trigonal Ni2AgIn (P-3m1), In-site Ge (6-fold site), substitution level 1/9 / r2SCAN+rVV10 / energy of substitution -0.42 eV
Al7P2As5 (Imm2), Si substituting for As (site 3 of 3), 1 in 10 / GGA-PBEsol (remark: doubtful: it relaxed to a cell whose proportions differ from the given one's by over 8%) / energy of substitution 2.14 eV
tetragonal ordered Ge0.9Si0.1 (I-4), Si-site P, substitution level 1/4 / r²SCAN (remark: doubtful) / energy of substitution 0.40 eV
In4AlAs3Sb2 (P1), Pb substituting for In (site 2 of 4), 1 in 12 / r²SCAN (remark: doubtful) / energy of substitution 1.14 eV
C15 terbium dialuminide, Tb-site Y, substitution level 1/8 / GGA-PBEsol / energy of substitution 0.00 eV
V6GeSb (Pm-3), P substituting for Sb, 1 in 4 / r2SCAN+SOC / energy of substitution -1.83 eV
rock-salt hafnium monocarbide (Fm-3m), Hf-site Bi, substitution level 1/16 / GGA-PBEsol / energy of substitution 8.01 eV
tetragonal ZrPtIn5 (P4/mmm), Pt-site Fe, substitution level 1/4 / r²SCAN / energy of substitution 1.83 eV
In2GaAl3As6 (P1), Si substituting for Ga, 1 in 4 / r²SCAN (remark: doubtful) / energy of substitution 1.69 eV
cubic Ba2RuInO6 (Fm-3m), O-site P, substitution level 1/18 / SevenNet-0+D3(BJ) (machine-learned potential) (remark: not the ground state) / energy of substitution 4.81 eV
TaWMo2Se8 (Imm2), V substituting for Mo, 1 in 4 / HSE06+D3(BJ) (remark: doubtful: it includes the strain energy of another functional's geometry) / energy of substitution 0.15 eV
orthorhombic TiGeO4 (Cmmm), Ge-site Al, substitution level 1/4 / r2SCAN+SOC / energy of substitution -1.88 eV
trigonal K2BaTa3O9 (P-3m1), Ta-site W (site 2 of 2), substitution level 1/6 / rMS-RPBEl (remark: doubtful: it includes the strain energy of another functional's geometry) / energy of substitution 2.94 eV
In5Ga3Se5S3 (P3m1), Sb substituting for S (site 1 of 3), 1 in 9 / LDA (remark: doubtful: it includes the strain energy of another functional's geometry) / energy of substitution 1.55 eV
Y2Pd5Si2 (P4/mmm), Zn substituting for Si, 1 in 8 / PET-OMAD-S (machine-learned potential) / energy of substitution 1.13 eV
high-pressure clinoenstatite (magnesium metasilicate), Si-site Sb, substitution level 1/12 / PBEsol+D3 (remark: doubtful: it includes the strain energy of another functional's geometry) / energy of substitution 7.04 eV
CaZn2P2 (P-3m1), Te substituting for P, 1 in 12 / r²SCAN / energy of substitution 1.14 eV
sulphotsumoite (Bi3Te2S), Bi-site Cd (next to 3 Bi), substitution level 1/18 / r2SCAN+D3(BJ) / energy of substitution 0.98 eV
triclinic AuSe6Br2 (P-1), Br-site Cl, substitution level 1/6 / HSE06+D3(BJ) (remark: doubtful: it includes the strain energy of another functional's geometry) / energy of substitution 0.03 eV
tetragonal FePt2Ni (P4/mmm), Fe-site Cu, substitution level 1/8 / GGA-PBEsol / energy of substitution 0.03 eV
ilmenite-type cadmium metastannate, Sn-site Hf, substitution level 1/8 / PET-OMat-S (machine-learned potential) / energy of substitution -5.29 eV
chalcopyrite CdSnAs2 (I-42d), Sb substituting for Sn, 1 in 8 / HSE (remark: doubtful: it includes the strain energy of another functional's geometry) / energy of substitution 1.23 eV
orthorhombic TaMo3Se8 (Pmm2), Se-site S (site 3 of 4), substitution level 1/16 / rVV10 / energy of substitution -0.50 eV
orthorhombic NiCu2O4 (Fddd), Ni-site Pd, substitution level 1/4 / HSE (remark: doubtful: it includes the strain energy of another functional's geometry) / energy of substitution 2.92 eV
orthorhombic ordered Sc0.5In0.25Al0.25N (Cmmm), Sc-site Ca, substitution level 1/8 / PET-OMat-S (machine-learned potential) / energy of substitution 3.13 eV
monoclinic Mg3Y2Si3N8 (Pm), Si-site Sb (site 2 of 2), substitution level 1/6 / GGA-PBEsol / energy of substitution 5.37 eV
orthorhombic Ag2La4HgSn (Pmmm), Sn-site Pb, substitution level 1/4 / r²SCAN / energy of substitution 0.24 eV
L12 Ag3In, Ag-site Nb, substitution level 1/24 / r²SCAN (remark: doubtful) / energy of substitution 1.00 eV
hexagonal YGaO3 (P63cm), Fe substituting for Ga, 1 in 6 / GGA-PBEsol / energy of substitution 1.87 eV
K3H2F (I4/mmm), Cl substituting for F, 1 in 9 / LDA (remark: doubtful: it includes the strain energy of another functional's geometry) / energy of substitution 1.74 eV
monoclinic ordered InP0.125As0.375Sb0.5 (Cm), Sb-site Te (site 2 of 4), substitution level 1/12 / MS0 (remark: doubtful: it includes the strain energy of another functional's geometry) / energy of substitution -0.07 eV
tetragonal SrNiSi3 (I4mm), Si-site Al (5-fold site), substitution level 1/27 / r2SCAN+SOC / energy of substitution 0.25 eV